DFT results

Crystal & Theory & Result \\
\hline
F-43m TiCoSb(100) on P4mm BaTiO3(100), fit 3 & r2SCAN+rVV10 with HSE06 band edges & hole barrier from TiCoSb into BaTiO$_3$ 2.41 eV; electron barrier from BaTiO$_3$ into TiCoSb 0.525 eV \\
P3121 BeF2(10-10) on I4/mmm Ba4As2O(101) & r2SCAN+rVV10 with HSE06 band edges & hole barrier from BeF$_2$ into Ba$_4$As$_2$O -8.42 eV; electron barrier from Ba$_4$As$_2$O into BeF$_2$ 1.51 eV \\
R-3m CdCN2(01-12) on P42/mnm TiO2(101), fit 2 & r2SCAN+rVV10 with HSE06 band edges & hole barrier from CdCN$_2$ into TiO$_2$ 0.896 eV; electron barrier from TiO$_2$ into CdCN$_2$ 1.12 eV \\
AlInP$_2$(112) [zincblende (110)]/CdZnTe$_2$(100) [zincblende (110)] & r2SCAN+rVV10 with HSE06 band edges & hole barrier from AlInP$_2$ into CdZnTe$_2$ -0.257 eV; electron barrier from CdZnTe$_2$ into AlInP$_2$ 0.401 eV \\
SrMg$_2$As$_2$(10$\bar{1}$1)/AgInS$_2$(110) & r2SCAN+rVV10 with HSE06 band edges & hole barrier from SrMg$_2$As$_2$ into AgInS$_2$ 0.910 eV; electron barrier from AgInS$_2$ into SrMg$_2$As$_2$ 1.31 eV \\
ZrSe$_3$(001)/BaF$_2$(111) & r2SCAN+rVV10 with HSE06 band edges & hole barrier from ZrSe$_3$ into BaF$_2$ 3.10 eV; electron barrier from BaF$_2$ into ZrSe$_3$ -4.79 eV \\
Fm-3m MgSe(100) on P63/m Si3N4(10-10) & r2SCAN+rVV10 with HSE06 band edges & hole barrier from MgSe into Si$_3$N$_4$ 0.785 eV; electron barrier from Si$_3$N$_4$ into MgSe -2.47 eV \\
ferroelectric orthorhombic HfO$_2$(100)/ScN(100) & r2SCAN+rVV10 with HSE06 band edges & hole barrier from HfO$_2$ into ScN -2.68 eV; electron barrier from ScN into HfO$_2$ 2.44 eV \\